Simulation summary

| formula | symmetry | system | theory | remark | result |
|---|---|---|---|---|---|
| CoFe$_3$Ni | #63 | - | DFT-PBEsol | - | ΔH$_f$ 0.04 eV/atom |
| BNbO$_4$ | #216 | - | r2SCAN+D3(BJ)-ATM | without LO-TO splitting | ω$_{max}$(Γ) 1139 cm^-1 |
| Ca2CdSbBi | Cmc21 | - | PET-OMAD-S+D3(BJ) (machine-learned potential) | without LO-TO splitting | ω$_{max}$(Γ) 245 cm^-1 |
| Hf4ZnGeC2 | P-6m2 | on the lattice of Hf4AuGeC2 | DFT-HSE06 | doubtful: the average over energy may be far from the value at the Fermi level itself, and can even change the other way | average DOS within approximately ±0.2 eV of the Fermi level 0.303 states/eV per atom |
| AgAuInY | #119 | - | DFT-HSE06 | - | average DOS within approximately ±0.4 eV of the Fermi level 0.308 states/eV per atom; energy of mixing ΔE$_{mix}$ (reference states: YAg$_2$In and YAu$_2$In, both in space group Fm$\bar{3}$m) -15.19 meV per atom |
| Pt$_3$V$_2$Zn | #123 | -0.75% [001] uniaxial strain | DFT-r2SCAN | without LO-TO splitting | ω$_{max}$(Γ) 307 cm^-1 |
| ordered Ba$_{0.5}$Sr$_{1.5}$Zn | #99 | - | DFT-PBEsol | - | average DOS within approximately ±0.2 eV of the Fermi level 0.820 states/eV per atom; G$_H$ 13.44 GPa; Hill Young's modulus E$_H$ 32.62 GPa; C$_{11}$ 41.03 GPa; C$_{12}$ 9.11 GPa; C$_{13}$ 10.18 GPa |
| Mo$_3$RuW$_2$ | #123 | lattice fixed to that of Ta$_3$W$_2$Ru | DFT-r2SCAN | - | average DOS within approximately ±0.2 eV of the Fermi level 0.968 states/eV per atom; intraband plasma frequency ω$_p$ (isotropic average) 4.920 eV; intraband plasma energy for polarisation parallel to the basal plane 5.174 eV; Drude plasma frequency for light polarized along c 4.366 eV; mean ρ$_0$ × λ over crystal directions 8.524 10⁻¹⁶ Ω m²; basal-plane ρλ 7.462 10⁻¹⁶ Ω m² |